formula; space group; system; functional; remark; result
PtCu₂Al; I4̄m2; constrained to the PtNi₂Al lattice; DFT-HSE06; -; lowest zone-center optical phonon frequency (negative if imaginary) 117.8 1/cm
LaAlOTe₂; Pca2₁; -; DFT-HSE06; -; me* 0.62 m_0
TiSi3C4; Amm2; -2% biaxial strain in the (001) plane; mBEEF; -; cell volume per atom 11 A^3/atom
ordered Sn₀.₂₅Si₀.₇₅; R3m; constrained to the GeSi₃ lattice; DFT-r2SCAN; -; "average nearest-neighbor distance ⟨dNN⟩ 2.321 Å; ⟨d⟩ from the Sn site to its 4 NNs 2.451 Å"
Ca₂AgPt₃; R3̄m; -; PET-OMat-S (machine-learned potential); -; lowest zone-center optical phonon frequency (negative if imaginary) 61.01 1/cm
CuCo₃Pt₂; P2/m; -; PET-OMat-S (machine-learned potential); -; formation energy 0.0 eV atom⁻¹
Ag₂CdGeS₃Se; Cm; -; DFT-r2SCAN; doubtful; reciprocal of the direction-averaged inverse hole effective mass 0.369 m_0
Hf₂Zr₄Ni₃Ru₃; I4/mmm; -; DFT-PBEsol; -; cell volume per atom 16 A^3/atom
Sc₂GaN₃; P3m1; -; DFT-PBEsol; -; lowest zone-center optical phonon frequency (negative if imaginary) 90.05 1/cm
ordered Ba₀.₅Ca₀.₅Mo₂O₄; Amm2; under uniaxial strain of +3.6% in the [001] direction; DFT-HSE06; -; calculated Eg 0.0 eV
Pb3GeSSe3; Cm; -; DFT-PBEsol; -; "Voigt–Reuss–Hill shear modulus 24.58 GPa; Hill Young's modulus EH 62.37 GPa; Poisson's ratio (Voigt–Reuss–Hill average) 0.269; longitudinal wave speed cL in a polycrystal 3.191 km s⁻¹; shear sound speed (polycrystalline) 1.794 km s⁻¹"
Bi₂OSe₂; C2/m; constrained to the Bi₂OS₂ lattice; HSE06+D3(BJ); without LO-TO splitting; highest-frequency Γ mode without LO–TO splitting 560 1/cm
In₄Pd₄BiSb₃; P4̄3m; -; MACE-MPA-0 (machine-learned potential); -; "longitudinal wave speed cL in a polycrystal 3.242 km s⁻¹; shear sound speed (polycrystalline) 1.427 km s⁻¹; θD from elastic constants 166.8 K"
BeZnTe₂; I4̄2d; -; DFT (LDA); doubtful: it includes the strain energy of another functional's geometry; formation energy -0.4 eV atom⁻¹
Rb2KNa3F6; C2; -; DFT-HSE06; -; formation energy -2.7 eV atom⁻¹
Na2BaP2; I4/mmm; -; DFT (LDA); -; calculated Eg 0.0 eV
In₄Al₂PSb₅; P3m1; ε_biax = -1.5% in the (0001) plane; DFT-PBEsol; -; lowest zone-center optical phonon frequency (negative if imaginary) 22.80 1/cm
ZrNb₂Al₂; P4/mbm; -; DFT (LDA); doubtful: it includes the strain energy of another functional's geometry; formation energy -0.3 eV atom⁻¹
PtPd₅; P6̄m2; -; DFT-r2SCAN; -; "ρph(300 K) in the ab plane 17.89 μΩ cm; c-axis electron-phonon resistivity at 300 K 27.29 μΩ cm; electron mean free path λ (300 K) 3.720 nm"
VMnAl2; F-43m; -1% uniaxial strain along [110]; PBEsol+DMFT; -; "maximum long-time d-shell magnetic moment in the paramagnetic phase 0.061 μB; maximum equal-time d-shell moment 1.938 μB"
Ba₂SeS₂; Cmc2₁; -; MS1; -; formation energy -1.8 eV atom⁻¹
MgZnIn; F-43m; -; DFT (LDA); -; K0 58 GPa
ScPt2Zn3; P6/mmm; -0.5% biaxial strain in the (0001) plane; DFT-r2SCAN; -; cell volume per atom 16 A^3/atom
ordered Cs₀.₇₅Rb₀.₂₅PbBr₃; Pm; -; DFT-r2SCAN; -; formation energy -1.6 eV atom⁻¹